DFT results

compound, theory, remark, result
ScPd3/aluminum nitride (0001) interface, r2SCAN with HSE06 band edges, this method failed its lab check, n-SBH 2.87 eV; p-SBH 2.74 eV
indium(101) on a lanthanum aluminate (10−10) substrate, r2SCAN+rVV10 with HSE06 band edges, -, n-SBH 1.37 eV
copper(111) on a SrO-ended strontium titanate (001) substrate, r2SCAN+rVV10 with HSE06 band edges, -, n-SBH 1.49 eV
ruthenium aluminide/cadmium selenide (000-1) interface, r2SCAN with HSE06 band edges, this method failed a lab check: a barrier's change between two contacts on one III–V crystal; this method failed a lab check: a barrier's change between two nitrides or other such compounds on Si or Ge, n-SBH 0.22 eV; p-SBH 1.20 eV
discandium carbide (01-11)/AgCd2GaS4(100), r2SCAN+rVV10 with HSE06 band edges, this method failed a lab check: a barrier's change between two metals on one substrate, n-SBH 0.00 eV; p-SBH 2.23 eV
Sc3Si5/AlGaSb2(110) interface, r2SCAN with HSE06 band edges, this method failed a lab check: a barrier's change between two contacts on one III–V crystal; this method failed a lab check: a barrier's change between two nitrides or other such compounds on Si or Ge, n-SBH 0.39 eV; p-SBH 0.46 eV
RuAl(110) on ZrO2(110) (polar orthorhombic hafnia structure), r2SCAN+rVV10 with HSE06 band edges, -, n-SBH 2.01 eV
1L α-In2Se3 (tetrahedral indium down) supported on 1T-TaSe2, r2SCAN+rVV10 with HSE06 band edges, "this method failed a lab check: a barrier's change between two contacts, against spectra", n-SBH 0.79 eV; p-SBH 0.748 eV
NbIr3/3C-SiC(001) interface, r2SCAN with HSE06 band edges, this method failed its lab check, n-SBH 0.83 eV; p-SBH 1.39 eV
amorphous Nb0.9Hf0.1O2.1N0.23 on InAs, r2SCAN with hybrid band edges, a learned potential made the glass; this method failed its lab check, conduction band discontinuity ΔE_c (positive if higher in the insulator) 1.987 eV; valence band discontinuity ΔE_v (positive if higher in the semiconductor) 2.255 eV
rhodium(001) on an yttrium orthovanadate (100) substrate, r2SCAN+rVV10 with HSE06 band edges, -, n-SBH 0.66 eV
bismuth(0001) on a barium fluoride (110) substrate, r2SCAN+rVV10 with HSE06 band edges, -, n-SBH 4.55 eV